Simulation summary

RPBE//rev-vdW-DF2 run on NH2 adsorbed on Rh(111) precovered with 1.3 hfac per nm², 1.57 nm² cell, hfac: hexafluoroacetylacetonate (remark: the same calculation in rev-vdW-DF2 missed its lab check on clean surfaces) finished: formation energy (reference species: NH3(g), H2(g)) = -0.02 eV
HISS run on interstitial Cl in amorphous In-Zn-O with an In/Zn atomic ratio of 1/2, at a site where it rests at charge -1 as a chloride ion, with Cl bonded to Zn at 2.33 Å, Zn at 2.51 Å, Zn at 2.66 Å, Fermi level at the conduction band minimum, against ½Cl2 (remark: a learned potential made the glass; not checked against measurements; one site in one model; includes a lasting rearrangement of the glass) finished: E_f (q = -1) = -1.71 eV